Relaxed structures from a DFT study of the aqueous equilibrium [NbO(OH)3(H2O)2] + Br⁻ + H⁺ ⇌ [NbOBr(OH)2(H2O)2] + H2O

They can include metastable forms and fragments. Learned potentials proposed many of the starting structures.

A dissolved species (1 Br, 6 H, 1 Nb and 5 O atoms, singlet), relaxed in B3LYP-D4 in a continuum of water:
13
pbc="F F F"
Nb -0.485 0.752 -0.001
Br 1.861 1.833 -0.682
O 0.872 0.022 1.681
O -1.287 1.126 -1.71
O -1.11 2.075 0.91
O -1.531 -0.761 0.613
O 0.561 -1.116 -1.145
H 1.832 0.168 1.643
H 0.739 -0.897 1.968
H -1.15 0.521 -2.458
H -2.2 -0.627 1.303
H 0.387 -1.996 -0.774
H 1.51 -1.099 -1.348

A dissolved species (1 Br, 4 H, 1 Nb and 4 O atoms, singlet), relaxed in B3LYP-D4 in a continuum of water:
10
pbc="F F F"
Nb -0.135 -0.505 -0.013
Br 0.086 -0.432 2.574
O -1.776 -0.265 -0.462
O 1.13 -0.059 -1.386
O 0.007 1.786 0.265
O 0.08 -2.404 -0.069
H -0.566 2.231 0.911
H 0.893 2.17 0.384
H -0.646 -3.049 -0.069
H 0.926 0.527 -2.134

A dissolved species (1 Br, 2 H, 1 Nb and 3 O atoms, singlet), relaxed in B3LYP-D4 in a continuum of water:
7
pbc="F F F"
Nb -0.007 -0.097 -0.227
Br 0.364 -2.055 -1.767
O -0.503 1.211 -1.219
O 1.614 0.341 0.651
O -1.363 -0.479 1.042
H 2.138 1.142 0.473
H -2.243 -0.064 1.046

A dissolved species (1 Br, 6 H, 1 Nb and 5 O atoms, singlet), relaxed in B3LYP-D4 in a continuum of water:
13
pbc="F F F"
Nb 0.465 0.639 -0.598
Br -0.167 -1.233 -2.385
O 0.267 -1.312 0.851
O 0.299 1.569 1.094
O 0.473 1.985 -1.681
O 2.335 0.181 -0.627
O -1.792 0.524 -0.376
H 0.018 -2.159 0.447
H -0.297 -1.224 1.637
H 0.167 1.107 1.938
H 2.669 -0.552 -0.084
H -2.15 0.711 0.508
H -2.288 -0.236 -0.725

A dissolved species with 12 outer waters (1 Br, 30 H, 1 Nb and 17 O atoms, singlet), relaxed in B3LYP-D4 in a continuum of water:
49
pbc="F F F"
Nb -1.069 1.218 -1.984
Br 1.047 2.303 -3.333
O 0.518 0.711 -0.596
O -2.142 1.308 -3.565
O -1.479 2.709 -1.184
O -2.072 -0.087 -0.956
O -0.127 -0.796 -3.007
H 1.379 1.178 -0.452
H 0.643 -0.227 -0.269
H -2.042 0.665 -4.31
H -2.205 0.075 0.021
H -0.414 -1.593 -2.505
H 0.867 -0.839 -3.038
O 0.046 -0.682 2.703
H 0.094 -1.055 3.614
H 0.548 0.166 2.711
O -1.161 -2.6 -1.201
H -1.793 -3.325 -1.315
H -1.69 -1.775 -1.047
O 0.064 -1.806 5.219
H -0.257 -1.202 5.908
H 0.943 -2.08 5.527
O 2.578 -0.713 -3.11
H 2.565 0.256 -3.21
H 2.942 -0.867 -2.206
O 0.912 -1.728 0.381
H 0.205 -2.242 -0.067
H 0.589 -1.51 1.292
O 2.938 1.524 0.18
H 3.315 0.634 -0.028
H 3.501 2.177 -0.262
O -1.168 2.885 1.611
H -1.189 2.923 0.631
H -0.264 2.577 1.844
O -2.288 0.37 1.695
H -1.518 -0.112 2.085
H -1.991 1.314 1.72
O 1.306 1.781 2.411
H 1.978 1.741 1.692
H 1.75 2.202 3.163
O 3.406 -1.081 -0.489
H 4.124 -1.676 -0.225
H 2.575 -1.458 -0.11
O -1.544 -0.679 -5.365
H -1.005 -0.378 -6.112
H -0.902 -0.868 -4.643
O -4.464 -0.044 3.339
H -3.678 0.13 2.767
H -4.372 0.578 4.076

A dissolved species with 12 outer waters (1 Br, 30 H, 1 Nb and 17 O atoms, singlet), relaxed in B3LYP-D4 in a continuum of water:
49
pbc="F F F"
Nb -1.069 0.893 -1.363
Br 1.361 1.959 -2.107
O 0.143 0.054 0.303
O -1.77 1.386 -3.07
O -1.519 2.289 -0.417
O -2.365 -0.434 -0.839
O -0.085 -0.963 -2.477
H 0.994 0.5 0.593
H 0.303 -0.933 0.364
H -1.618 0.829 -3.874
H -2.916 -0.336 -0.017
H -0.489 -1.809 -2.158
H 0.905 -1.099 -2.434
O 1.647 3.294 2.568
H 1.823 3.186 3.515
H 0.657 3.247 2.478
O 2.572 -1.244 -2.378
H 2.794 -0.309 -2.228
H 2.851 -1.711 -1.553
O -1.415 -3.009 -1.239
H -1.948 -2.215 -1.012
H -0.729 -3.028 -0.536
O 2.394 1.244 1.012
H 2.58 1.662 0.152
H 2.173 1.999 1.627
O 3.214 -2.554 -0.046
H 3.657 -1.927 0.589
H 3.77 -3.347 -0.084
O 0.601 -2.548 0.617
H 0.499 -2.803 1.546
H 1.565 -2.664 0.406
O -1.359 0.309 2.69
H -0.796 0.156 1.898
H -0.969 -0.224 3.399
O 4.247 -0.686 1.6
H 4.169 -0.912 2.54
H 3.605 0.051 1.456
O -3.742 -0.11 1.466
H -2.956 -0.044 2.062
H -4.28 -0.844 1.797
O -4.225 2.518 0.547
H -3.334 2.579 0.152
H -4.228 1.616 0.927
O -1.04 3.055 2.235
H -1.193 2.158 2.6
H -1.197 2.922 1.275
O -1.006 -0.37 -5.029
H -0.599 -0.778 -4.231
H -1.679 -1.003 -5.322
